Simulation summary

TASK run on rhombohedral ZnAlSbTe in #160 finished: theoretical min. direct gap minus E_g (TASK mGGA) = 0.00 eV
TASK run on NaInSn2 in P212121 finished: theoretical min. direct gap minus E_g (TASK mGGA) = 0.24 eV
TASK run on tetragonal Ag₂MgGeTe₄ in #121 finished: theoretical min. direct gap minus E_g (TASK mGGA) = 0.00 eV
TASK run on orthorhombic Ag₃PS₄ in #31 finished: theoretical min. direct gap minus E_g (TASK mGGA) = 0.00 eV
TASK run on tetragonal TiOF₂ in #123 finished: theoretical min. direct gap minus E_g (TASK mGGA) = 0.00 eV
TASK run on tetragonal Zn₂SnGeAs₄ in #82 finished: theoretical min. direct gap minus E_g (TASK mGGA) = 0.00 eV
TASK run on Ba2ZnAs2 in Ibam finished: theoretical min. direct gap minus E_g (TASK mGGA) = 0.15 eV
TASK run on RbK2TbV2O8 in P-3m1 (remark: 4f levels left out) finished: theoretical min. direct gap minus E_g (TASK mGGA) = 0.10 eV